Simulation summary

[MACE-MPA-0 (machine-learned potential)] CoNiCu (space group P3m1), -1.6% uniaxial strain along [11-20]: atomic volume = 11 Å3/atom
[PBE] PtNi₇Si₈ (space group Cm), uniaxial strain ε = -3% along [010] (remark: doubtful): strain energy = 2.755 meV per atom
[SevenNet-l3i5 (machine-learned potential)] Hf₂SnSiO₈ (space group I4̄m2), +1% (100) biaxial strain: atomic volume = 12 Å3/atom
[PBE] CuAuO₂ (space group R3̄m): DOS within ~0.2 eV of E_F = 0.498 states/eV per atom, average Fermi velocity = 3.221 10⁵ m/s